Crystal; Space group; System; Functional; Remark; Result
AlScGaN3; I4mm; -; HSE03; -; computed band gap 1.7 eV
CoCu; C2/m; -; MEAM (force field); -; bulk modulus 178 GPa
Pd3Ni (001) surface; C2/c; 4.4 Å thick layer; r2SCAN; -; work function 5.1 eV
Co3RhAl4; Im-3m; indium-for-aluminum substitution (In_{Al}), 1 in every 16 substituted; SevenNet-0 (machine-learned potential); -; substitution energy 1.9 eV
Hg2ZnTe3 (010) surface; Imm2; 20.6 Å thick layer; rSCAN; -; electron affinity 4.6 eV
Sr3P4 (010) surface; Fdd2; 8.6 Å thick layer; HSE06; -; computed band gap 1.7 eV
SrAu2O4; I41/a; neutral strontium vacancy (V_{Sr}), 28-site supercell, all Δμ = 0 relative to the elemental phases; optB88-vdW; doubtful: it includes the strain energy of another functional's geometry; formation energy 9.9 eV
tiemannite (HgSe); -; (110) surface, 20.0 Å thick layer; PET-OMat-S+D3(BJ) (machine-learned potential); -; surface energy 0.3 J/m²